Calculated properties

r2SCAN predicts that orthorhombic CeF₂I₂O₆ (Pna2₁) has a r2SCAN gap without the coupling of 1.59 eV.
r2SCAN predicts that tetragonal Ag₂Ba₂O₂Se₂Zn (I4/mmm) has a r2SCAN gap without the coupling of 0.87 eV.
r2SCAN gives cubic Au₃NaSe₄Ti (P4̄3m) a r2SCAN gap without the coupling of 0.44 eV.
r2SCAN gives monoclinic C₂H₁₀Ce₂F₁₀N₂ (C2/c) a r2SCAN gap without the coupling of 2.64 eV.
r2SCAN gives K3H2At3 (P-1) a r2SCAN gap without the coupling of 3.98 eV.
r2SCAN gives orthorhombic CN₄Si₂ (Aea2) a r2SCAN gap without the coupling of 4.93 eV.
r2SCAN gives trigonal CsRbSeTe (P3m1) a r2SCAN gap without the coupling of 0.94 eV.
r2SCAN predicts that triclinic PdC₁₀N₂H₈I₂Cl₂ (P1̄) has a r2SCAN gap without the coupling of 2.24 eV.
r2SCAN gives WMo3Te4Se4 (P3m1) a r2SCAN gap without the coupling of 0.39 eV.
r2SCAN predicts that monoclinic As₂AuCuNa₄ (C2/m) has a r2SCAN gap without the coupling of 0.72 eV.
r2SCAN gives rhombohedral CeP₂Sr (R3̄m) a r2SCAN gap without the coupling of 0.85 eV.
r2SCAN gives monoclinic C₄H₅F₂NO₂ (P2₁/c) a r2SCAN gap without the coupling of 6.10 eV.
r2SCAN predicts that tetragonal Ba₂BrLuO₃ (P4/nmm) has a r2SCAN gap without the coupling of 3.65 eV.
r2SCAN predicts that orthorhombic Li₂MgSe₄Si (Pmn2₁) has a r2SCAN gap without the coupling of 3.00 eV.
r2SCAN predicts that Cs4RbCl5 (I4/mmm) has a r2SCAN gap without the coupling of 5.52 eV.
r2SCAN gives Y3TaO7 (P-1) a r2SCAN gap without the coupling of 4.14 eV.